First-principles data

GeSiO4 [Cmmm] by DFT (PBE) -> min. optical phonon freq. at Γ (imag. as negative) 184.9 1/cm, mean high-frequency relative permittivity 3.941, long-wavelength refractive index n∞ averaged over polarisation directions 1.985
CdSnSSe [R3m, rhombohedral] by MACE-MPA-0 (machine-learned potential) -> min. optical phonon freq. at Γ (imag. as negative) 62.81 1/cm